We ran DFT-r2SCAN on the (110) face of FeRh₂Al₃ [#123] (6.2 Å film) (remark: doubtful: it includes the strain energy of another functional's geometry) and found that its surface energy is 1.99 J/m^2.

We ran DFT-HSE06 on the (010) face of LaYPd₂In₄ [#38] (6.8 Å film) (remark: doubtful: it includes the strain energy of another functional's geometry) and found that its surface energy is 1.13 J/m^2.

We ran DFT-PBEsol on CaRuRhAs₂ [#119] and found that its compression modulus is 97 GPa.

We ran rVV10 on a free-standing 2D crystal of CaPb₂Br₆ [#12] (1 layer) and found that its IP is 7.09 eV.

We ran DFT-PBEsol on the (110) surface of WRh [P4/mmm] (5.8 Å film) and found that its calculated band-gap energy is 0.00 eV. In experiments on bulk WRh (phase not stated), the band gap is 0 eV (a metal, no gap).

We ran DFT-PBEsol on a neutral F vacancy (site 4 of 4) in InNH5OF4 [P-1] (24-atom cell) and found that its net μ_spin per cell is 0.978 μB and its highest spin magnetic moment among all atomic sites is 0.233 μB.

When a (110) film of NbMo (about 9 Å thick) is calculated with BEEF-vdW, the work function φ is 4.57 eV.

We ran PBEsol+DMFT on a neutral v_Rb center (7-fold site) in Rb₃RhF₆ [#2] (30-atom cell) and found that its long-time d-shell moment in the paramagnet (maximum over sites) is 0.024 μB and its maximum instantaneous local moment of a d shell is 0.856 μB.

When the (110) surface of Sc5Al3 [P4/mmm] (11.0 Å film) is calculated with DFT (LDA), the density of electronic states g(E) within roughly 0.2 eV on either side of the Fermi level is 1.196 states/eV per atom.

When a neutral Hᵢ center in ThRuSi₃ [#107] (25-atom cell, from the pure elements) is calculated with PET-OMat-S (machine-learned potential), the defect formation energy is 0.42 eV.

When an As_Si center in Ti₅GeSi₂ [#69] (1 in 8) is calculated with DFT-r2SCAN, the substitutional energy is -0.53 eV.

We ran N12 on Ag substituting for Po in Hg2PoTe [P4/mmm] (1 in 8) and found that its density of electronic states g(E) within roughly 0.4 eV on either side of the Fermi level is 0.541 states/eV per atom.

When a F_O center (site 3 of 7) in potassium dimolybdate (K₂Mo₂O₇) [#2] (1 in 28) is calculated with DFT-HSE06, the calculated maximum bandgap in the neighbourhood of the Fermi energy is 2.643 eV, the calculated highest occupied to lowest unoccupied eigenvalue gap is 2.643 eV, the net μ_spin per cell is 1 μB and the highest spin magnetic moment among all atomic sites is 0.504 μB.

We ran HSEsol on a (100) thin film of VTaC₂ (about 13 Å thick, with W for the outermost V) and found that its work function φ is 4.09 eV.

When Hf₄TiV₂N₇ [#160] is calculated with PET-OMat-S (machine-learned potential) (remark: not the ground state), the compression modulus is 239 GPa.

When the (001) face of ε1-copper germanide [#59] (9.0 Å film) is calculated with DFT-PBEsol, the density of electronic states g(E) within roughly 0.2 eV on either side of the Fermi level is 0.321 states/eV per atom.

We ran DFT-HSE06 on a (100) film of BaGa3Al (about 11 Å thick) (remark: doubtful) and found that its density of electronic states g(E) within roughly 0.2 eV on either side of the Fermi level is 0.401 states/eV per atom.

We ran GAM on the (110) face of Ru₂Rh₂NiAl₅ [#99] (6.3 Å film) and found that its density of electronic states g(E) within roughly 0.2 eV on either side of the Fermi level is 0.555 states/eV per atom.

When Mg₄Ce₂PtCu [#38] is calculated with DFT-PBEsol, the net magnetic moment μ is 0.20 Bohr magnetons per atom.

We ran WC on Zr₃PtPd₂Al₃ [#189] (remark: doubtful: it includes the strain energy of another functional's geometry) and found that its heat of formation is -0.85 eV per atom.

We ran rVV10 on a free-standing 2D crystal of germanium phosphide (GeP) [#166] (4 layers) and found that its energy of cleavage is 0.42 J/m^2.

When Ba₃SrFe₂O₉ [#164] is calculated with optB88-vdW (remark: not the ground state), the highest spin magnetic moment among all atomic sites is 2.248 μB.

When the (010) surface of Sc2Zr2O7 [C2/m] (13.3 Å film) is calculated with HLE17, the E_vac − E_CBM is 4.33 eV.

We ran DFT-PBEsol on a neutral Au-on-Pd antisite (site 1 of 3) in Pd5AuAg2 [Pbam] (32-atom cell, from the pure elements) and found that its defect formation energy is -0.11 eV.